DFT results

compound	symmetry	case	theory	remark	surface energy [J/m2]
Mg₂Si₃O₈	#12	(110) facet, slab thickness = 4.7 Å	DFT-HSE06	-	0.99
BaScAuS₃	#11	(010) facet, slab thickness = 9.8 Å	HISS	doubtful: it includes the strain energy of another functional's geometry	0.44